| Crystal | Space group | System | Method | Remark | Result | experiment |
|---|---|---|---|---|---|---|
| InGa3Se2S2 | P3m1 | -1.5% biaxial strain in the (0001) plane | DFT-LDA | - | calculated VBM–CBM gap 1.02 eV | - |
| monoclinic InGaO3 | - | - | MACE-MPA-0+D3(BJ) (machine-learned potential) | - | E_f -1.95 eV/atom | - |
| rhombohedral ordered SnS1.25Se0.75 | R3m | ε_biax = +1.6% in the (0001) plane | DFT-LDA | - | a 7.475 Å; cell length c 18.06 Å; crystal density 4.971 g/cm3; average nearest-neighbour interatomic distance 2.601 Å; shortest S–X distance (X in the first shell) 2.559 Å; longest S bond length in the first coordination shell 2.599 Å | - |
| t-HfO2 | - | under +1.5% shear between [001] and [100] | GGA-PBE | - | calculated lowest direct bandgap 4.796 eV | unstrained HfO2 (phase not stated): smallest direct gap = 5.9 eV |
| trigonal ordered In0.25Ga0.75Te | P3m1 | ε_biax = -1.6% in the (0001) plane | PBE+D3(BJ) | doubtful: the k-points may have missed a band edge, or a crossing of bands | average electron effective mass 0.33 m₀ | - |
| rhombohedral ZrTi4Nb3N8 | R3m | - | PET-OMAD-S (machine-learned potential) | - | E_f -1.66 eV/atom | - |
| orthorhombic NaLaHf2Se6 | Amm2 | - | GGA-PBE | - | calculated lowest direct bandgap 0.941 eV | - |
| orthorhombic Hf2ZrO6 | Immm | - | r²SCAN | - | longest O bond length in the first coordination shell 2.202 Å | - |